Calculated properties

[DFT-PBEsol] (001)-oriented cubic potassium fluoride surface (Fm-3m), 21.2 Å film: calculated smallest valence-to-conduction band gap at the same k-point = 5.381 eV; vs lab value: bulk KF (rocksalt, Fm-3m): band gap 10.7 eV
[MACE-MPA-0+D3(BJ) (machine-learned potential)] monoclinic Cu3In2AlO6 (C2/m) (remark: without LO-TO splitting): top zone-centre optical mode = 657 cm⁻¹
[DFT-PBE] rhombohedral SnGe (R-3m) (remark: doubtful: it includes the strain energy of another functional's geometry): formation energy from the elements = 0.04 eV per atom
[DFT-PBE] CuPt-ordered InGaP2 (R3m), Zn at the Ga position, 25% Zn: lattice parameter a = 4.034 Å, cell length c = 19.98 Å, average distance from the dopant site to its 4 nearest neighbors = 2.406 Å, relative change in volume per atom = -0.685 %
[PBE+D3(BJ)] (110)-oriented orthorhombic SrCa2F6 surface (Immm), 13.0 Å film: electron affinity χ = 1.36 eV
[DFT-PBEsol] orthorhombic TaVTi2O8 (Immm): electronic density of states near the Fermi level (within about 0.4 eV) = 0.343 states/eV per atom, spin polarisation near the Fermi level = 82.85 %, largest single-site spin moment (m_max) = 1.540 μB
[r²SCAN+rVV10] 1T-stannic selenide (P-3m1), two-dimensional crystal, 4 layers: electron affinity χ = 5.37 eV; vs lab value: SnSe2 (P-3m1): electron affinity 5.18 eV (n-type)
[DFT-PBEsol] hexagonal hafnium(III) nitride (P63/mmc), neutral Hf vacancy defect, under +1% of biaxial strain in the (0001) plane, 36-atom cell: average displacement of first-nearest-neighbor atoms away from the defect site = 0.106 Å, largest displacement of a host atom = 0.111 Å